bixbyite In2O3, Mg–Ge complex (Mg_In–Ge_In), charge +1, spin 1/2, on the In site with 6 O at a mean 2.18 Å and the In site with 6 O at a mean 2.19 Å, about C1 symmetry, nucleus: In with 6 O at 2.16 to 2.32 Å, 2.32 Å from the atom with the most spin
functional: r2SCAN on HSE06 geometries
remark: a lower, rearranged state exists
¹¹⁵In nuclear quadrupole coupling constant: 162 MHz
N↑ − N↓ in the atom's Voronoi cell: -0.005 electrons